In2TiHf9 (space group P4/mmm), Zr_Hf (site 2 of 4), sublattice concentration 1/18; DFT (r2SCAN); density of states within about 0.4 eV of the Fermi level: 0.995 states/eV per atom
MoV2Ti (space group Fm-3m); HSEsol; calculated band gap: 0.00 eV
Ga2In4P3Sb3 (space group P1), neutral Vac_Ga (next to 3 P and 1 Sb), 36-atom host supercell, chemical potentials taken from the elemental phases; DFT (PBEsol); formation energy: 1.64 eV
Co2Ti2ZrSi3 (space group Cmcm); BEEF-vdW (remark: doubtful: it includes the strain energy of another functional's geometry); formation energy: -0.77 eV per atom
NbHf3O (space group R-3m); DFT (r2SCAN); lattice constant a: 6.264 Å; lattice constant c: 7.678 Å; density: 12.30 g/cm³; mean distance to the nearest neighbour: 2.399 Å; mean distance from Nb to its 12 nearest neighbours: 3.133 Å
CoCr(001) surface (space group Pmma), d_slab = 12.9 Å; PBEsol+DMFT; calculated band gap: 0.00 eV
Y4SiSe3(100) surface (space group I4/mmm), d_slab = 11.4 Å; r2SCAN+SOC (remark: doubtful); work function: 2.77 eV
PdMn2Sc3Ge3(010) surface (space group Amm2), d_slab = 11.3 Å; hybrid DFT (HSE06) (remark: not the ground state); calculated band gap: 0.00 eV